| compound | symmetry | system | functional | result |
|---|---|---|---|---|
| Sr4PBiO | I4mm | Sb dopant on a Bi site (Sb_Bi), 1-in-5 replacement | r²SCAN | lattice parameter a 4.889 Å; length of lattice vector c 17.22 Å; mean distance between the dopant and its 9 nearest neighbours 3.503 Å; atomic volume change ΔΩ/Ω0 -0.359 % |
| Ni-Al compound NiAl5 | P-3m1 | - | r²SCAN | lattice parameter a 2.800 Å; length of lattice vector c 12.99 Å; density 3.646 g/cm³; mean distance to the closest neighbouring atom 2.629 Å; minimum interatomic distance 2.458 Å |